First-principles data

According to LC-ωPBE-D3(BJ)/SMD//B3LYP-D4, aqueous-phase silicon–oxygen bond scission by OH⁻ in silicon oxynitride modeled as the Si(NH2)(OH)2-OSiH3 cluster (3 added explicit waters, c(etchant) = 1 mol/L, along the associative path) (remark: this method missed its lab check) has a G_rel of the reactant complex (RC) at 25 °C, with the infinitely separated reactants set to zero of 1.1 kJ mol⁻¹, a relative Gibbs energy of TS1 (Si-O bond forming and H transfer, 25 °C, separated reactants taken as zero) of 44.5 kJ mol⁻¹, a Gibbs free energy of the intermediate (adduct) relative to the separated reactants at 25 °C of 14.8 kJ mol⁻¹, a ΔG‡(TS2) with respect to the separated reactants for Si–O bond scission at 25 °C of 30.1 kJ mol⁻¹ and a ΔG of the product complex vs. separated reactants (25 °C) of -5.5 kJ mol⁻¹.
According to LAK on r2SCAN geometries, an O atom (bonded to 3 In and 1 Zn at 2.05 to 2.24 Å) in amorphous In-Ga-Zn-O (In:Ga:Zn = 2:1:1) (melt-quench model no. 2, without defects) (remark: such values missed their lab check; a learned potential made the glass) has a ¹⁷O quadrupolar coupling constant C_Q of -2.39 MHz.
According to r²SCAN, a Pt_Ga center in InGaZnO4 (P2/m) (cation-ordered structure, total magnetic moment 1 μB for q = +2 and 0 μB for q = +1) (remark: one charge would lose its carrier to a band; from an extrapolated curve; such values missed their lab check) has a ΔE_rel at q = +2, initial geometry q = +1 of 0.61 eV and an electron–phonon coupling strength (Huang–Rhys factor) in charge state +2, from the geometry of charge state +1 of 21.
At the optB88-vdW//r2SCAN+rVV10 level, (cyclopentadienyl)trimethoxohafnium adsorbed on a full inhibitor layer of bis(dimethylamino)dimethylsilane (bound by SiMe2(NMe2)2 + H* → SiC4H12N* + C2H7N; 1.7 per nm²) on amorphous HfO2 film surface with an areal OH density of 6.7/nm² (cell footprint 1.19 nm²) (remark: not checked against measurements; one patch of a glass that a learned potential made) shows a molecular ΔE_ads (negative for binding) of -1.02 eV.